compound  space group  theory  result
orthorhombic La$_3$MgIr$_2$  Ibam  DFT-r2SCAN  La 5d projected DOS at the Fermi level (states/eV per La atom) 0.72; La 4f projected DOS at the Fermi level (states/eV per La atom) 0.053; Ir 5d projected DOS at the Fermi level (states/eV per Ir atom) 0.12
tetragonal CaPt$_4$Ge$_2$  P4$_2$/mnm  DFT-r2SCAN  volume 17.3 A^3/atom
monoclinic C$_{15}$H$_8$ClN$_2$O$_3$Re  C2/m  r²SCAN+rVV10  heat of formation -0.25 eV/atom
monoclinic Y$_2$PdCu$_2$  C2/m  DFT-r2SCAN  per-atom electron population of the occupied Y(4d) states 2.1; centroid of the occupied Y 4d PDOS (E$_F$ = 0) -2.22 eV; per-atom electron population of the occupied Pd(4d) states 9.4; centroid of the occupied Pd 4d PDOS (E$_F$ = 0) -3.55 eV; per-atom electron population of the occupied Cu(3d) states 9.7; centroid of the occupied Cu 3d PDOS (E$_F$ = 0) -3.17 eV
tetragonal CsIn$_2$Bi$_2$  I4/mmm  r²SCAN+rVV10  volume 38.0 A^3/atom
tetragonal Mg$_5$Zn$_2$Sn  I4/mcm  DFT-r2SCAN  reflectivity at 450 nm 75 %; reflectivity at 550 nm 76 %; reflectivity at 633 nm 77 %; reflectivity at 650 nm 77 %
tetragonal KInTe$_2$  I4/mcm  r²SCAN+rVV10  per-atom electron population of the occupied K(3p) states 6.0; K 3p-band center vs. VBM (occupied states) -13.78 eV; per-atom electron population of the occupied In(5s) states 1.1; In 5s-band center vs. VBM (occupied states) -5.43 eV; per-atom electron population of the occupied In(5p) states 1.7; per-atom electron population of the occupied Te(5s) states 1.7
monoclinic Cs$_2$Co$_3$(N$_3$)$_8$  P2$_1$/c  DFT-r2SCAN  principal EFG component V$_{zz}$ at the Cs site 4.96 ×10²¹ V/m²; asymmetry parameter of the electric field gradient at Cs 0.20; modulus of the cesium nuclear quadrupole coupling e²Qq/h 0.412 MHz; highest ν$_{NQR}$(Cs) 0.088 MHz
tetragonal La$_2$ScPt$_4$Ga$_3$  P$\bar{4}$m2  DFT-r2SCAN  principal EFG component V$_{zz}$ at the La site 5.95 ×10²¹ V/m²; asymmetry parameter of the electric field gradient at La 0.95; modulus of the lanthanum nuclear quadrupole coupling e²Qq/h 29.7 MHz; highest ν$_{NQR}$(La) 5.73 MHz; principal EFG component V$_{zz}$ at the Sc site 2.17 ×10²¹ V/m²; asymmetry parameter of the electric field gradient at Sc 0.00
tetragonal ScNi$_9$Ge$_2$  P4/mmm  DFT-r2SCAN  DOS(E$_F$) 0.61 per eV per atom
cubic BiCu$_6$O$_8$  Fm$\bar{3}$m  DFT-r2SCAN  band-gap shift per unit pressure -2.9 meV/GPa; computed V(dE_g/dV) 0.41 eV; computed V(∂E$_g$^dir/∂V) 2.32 eV; logarithmic volume derivative of the magnetic moment 0.35; bulk modulus −V(∂P/∂V) 139 GPa
Sc2ZnIn3  Fmmm  DFT-r2SCAN  computed band gap 0.00 eV
monoclinic In$_2$Zr$_2$TiS$_6$  C2/m  DFT-r2SCAN  DOS(E$_F$) 0.23 per eV per atom
monoclinic C$_4$H$_{14}$Ga$_2$N$_2$Se$_5$  C2/c  DFT-HSE06  computed band gap 2.67 eV
C2H12FeN10O6  P-1  r²SCAN+rVV10  magnetic moment on the iron atom 3.77 μ_B
triclinic Sc$_3$Fe$_2$Ge$_4$  P$\bar{1}$  DFT-r2SCAN  largest sphere-integrated spin magnetic moment 2.47 μ_B